Simulation summary

[r²SCAN] inverse perovskite Ca3PbO, (211) slab: surface energy = 0.94 J/m²
[r²SCAN] CaNiGe in No. 62, (101) slab, ISPIN = 1: surface energy = 0.68 J/m²
[r²SCAN] Sc3FeC4 in Immm, (001) surface, no spin: surface energy = 1.95 J/m²
[r²SCAN+rVV10] NbRh in No. 123, (112) slab: surface energy = 2.84 J/m²
[r²SCAN] BiTh2N2 in No. 139, (101) slab: surface energy = 0.93 J/m²
[r²SCAN+rVV10] BaCd2Sb2 in No. 164, (01-11) slab: surface energy = 0.44 J/m²
[r²SCAN+rVV10] CdBr in No. 139, (107) slab (remark: perhaps lowered by a distortion): surface energy = 0.29 J/m²
[r²SCAN] YSc4CO4 in I4/m, (310) surface: surface energy = 1.27 J/m²
[r²SCAN+rVV10] YbAu2 in Imma, (011) surface: surface energy = 1.13 J/m²
[r²SCAN] L21 Pd2ZrAl, (331) slab: surface energy = 1.67 J/m²
[PBE] LaScAg2 in Fm-3m, (100) surface: surface energy = 1.02 J/m²
[optB86b-vdW] TlPb2O2Cl3 in No. 12, (001) slab, differently terminated (remark: may be polar): surface energy = 0.52 J/m²
[r²SCAN] BaPt2 in No. 227, (111) slab, differently terminated: surface energy = 0.97 J/m²
[r²SCAN] SiB3CP3 in No. 156, (0001) slab (remark: may be polar): surface energy = 2.90 J/m²
[r²SCAN] C16 Zr2Ni in No. 140, (211) slab, ISPIN = 1: surface energy = 1.86 J/m²
[PBE] KNi2P2 in No. 139, (001) slab, alternative termination, non-spin-polarized: surface energy = 0.47 J/m²